DFT results

formula & system & functional & remark & result \\
\hline
am-SiO2 with a surface F concentration of 4.1 at./nm² & C atom (bonded to 3 H and C) of intact adsorbed BuPO3H2, coverage 0.69 × 10¹⁴ cm⁻² & PBEsol ΔSCF on r2SCAN+rVV10 geometries & its lab check passed, but had no case like this; one small patch, and a learned potential made the glass; the surface is metastable, as it has a lower form & C 1s core ionization energy (relative to the vacuum level of the surface with no adsorbate, calibrated using one experimental peak) 290.59 eV \\
am-Al2O3 with a surface F concentration of 7.2 at./nm² & C atom (bonded to 3 H and C) of intact adsorbed Pt(MeCp)Me3, coverage 0.90 × 10¹⁴ cm⁻² & PBEsol ΔSCF on r2SCAN+rVV10 geometries & its lab check passed, but had no case like this; one small patch, and a learned potential made the glass; the surface is metastable, as it has a lower form & C 1s core ionization energy (relative to the vacuum level of the surface with no adsorbate, calibrated using one experimental peak) 290.91 eV \\
clean (0001) surface of titanium & C atom (in C5H7O; bonded to 3 H and C; one of 2 alike) of reacted acetylacetone (enol) (split into C5H7O (on Ti), O (on Ti) and H (on Ti)), coverage 0.84 × 10¹⁴ cm⁻² & RPBE ΔSCF on r2SCAN+rVV10 geometries & its lab check passed, but had no case like this; other products may be lower & C 1s binding energy (referenced to the Fermi level, calibrated to one measured line) 284.82 eV \\
clean (110) surface of tungsten & C atom (in C2H5N; bonded to 3 H and N) of the adsorbed product of the step NMe2* → MeN=CH2* + H* (earlier: NMe2 is adsorbed alone), coverage 0.88 × 10¹⁴ cm⁻² & r2SCAN ΔSCF on r2SCAN+rVV10 geometries & its lab check passed, but had no case like this; the product may have lower forms & C 1s binding energy (referenced to the Fermi level, calibrated to one measured line) 285.41 eV \\
clean (110) surface of molybdenum & C atom (bonded to 2 H, C and Si) of intact adsorbed Si(nPr)(OMe)3, coverage 0.65 × 10¹⁴ cm⁻² & RPBE ΔSCF on r2SCAN+rVV10 geometries & its lab check passed, but had no case like this; at best metastable, as a reacted form is lower; the hole is probably overscreened in this small cell; a charge-transfer final state, so the main line may lie higher & C 1s binding energy (referenced to the Fermi level, calibrated to one measured line) 285.93 eV \\
hydroxylated m-HfO2(-111) slab with 2.3 singly coordinated and 2.3 bridge-bonded OH groups per nm² of surface & C atom (bonded to 3 H and Si) of intact adsorbed SiMeCl3, coverage 0.76 × 10¹⁴ cm⁻² & PBEsol ΔSCF on r2SCAN+rVV10 geometries & its lab check passed, but had no case like this; at best metastable, as a reacted form is lower & C 1s core ionization energy (relative to the vacuum level of the surface with no adsorbate, calibrated using one experimental peak) 289.55 eV \\
bixbyite In2O3 exposing an adsorbate-free (111) plane & C atom (bonded to O and 2 C) of intact adsorbed acetylacetone (enol), coverage 0.56 × 10¹⁴ cm⁻² & r2SCAN ΔSCF on r2SCAN+rVV10 geometries & at best metastable, as a reacted form is lower & C 1s core ionization energy (relative to the vacuum level of the surface with no adsorbate, calibrated using one experimental peak) 291.07 eV \\
bare Pt(111) & C atom (in C12H9Co2O6; bonded to C and 2 Co, and to Pt of the surface) of reacted dicobalt hexacarbonyl tert-butylacetylene (split into C12H9Co2O6 (on Pt) and H (on Pt)), coverage 0.94 per nm² & r2SCAN ΔSCF on r2SCAN+rVV10 geometries & its lab check passed, but had no case like this; other products may be lower & C 1s binding energy (referenced to the Fermi level, calibrated to one measured line) 283.31 eV \\
Si(100)-(2×1), with one OH and one H on each dimer, and every OH on the same side of the row & C atom (bonded to 3 H and N; one of 6 alike) of intact adsorbed Al(NMe2)3, coverage 0.85 per nm² & r2SCAN ΔSCF on r2SCAN+rVV10 geometries & its lab check passed, but had no case like this; the surface is metastable, as it has a lower form; at best metastable, as a reacted form is lower & C 1s core ionization energy (relative to the vacuum level of the surface with no adsorbate, calibrated using one experimental peak) 289.76 eV \\
adsorbate-free 4H-SiC(11-20) surface & C atom (in C2H5; bonded to 2 H and C, and to Si of the surface) of reacted ZnEt2 (split into C2H5Zn (on C and Si) and C2H5 (on Si)), coverage 0.93 × 10¹⁴ cm⁻² & PBEsol ΔSCF on r2SCAN+rVV10 geometries & its lab check passed, but had no case like this; other products may be lower & C 1s core ionization energy (relative to the vacuum level of the surface with no adsorbate, calibrated using one experimental peak) 289.09 eV; ΔBE(C 1s) vs. the substrate peak 0.99 eV \\
clean (111) surface of aluminum & C atom (in C12H10Co2O6; bonded to H, C and 2 Co) of reacted dicobalt hexacarbonyl tert-butylacetylene (rearranged), coverage 0.91 × 10¹⁴ cm⁻² & RPBE ΔSCF on r2SCAN+rVV10 geometries & its lab check passed, but had no case like this; other products may be lower; a charge-transfer final state, so the main line may lie higher & C 1s binding energy (referenced to the Fermi level, calibrated to one measured line) 284.02 eV \\
beta-Si3N4 (0001) (clean surface) & C atom (bonded to N and 3 C) of intact adsorbed Ta(NtBu)(NEt2)3, coverage 0.67 × 10¹⁴ cm⁻² & HSE06 ΔSCF on r2SCAN+rVV10 geometries & its lab check passed, but had no case like this; the surface is metastable, as it has a lower form & C 1s core ionization energy (relative to the vacuum level of the surface with no adsorbate, calibrated using one experimental peak) 291.91 eV \\